{"compound": "β-GaN", "system": "(001)-plane biaxial strain: +2.4%, cell clamped out of plane", "method": "DFT (r2SCAN)", "mean electronic relative permittivity": 5.759, "experiment": "unstrained GaN (zincblende, F-43m): electronic permittivity 5.3 (300 K)"}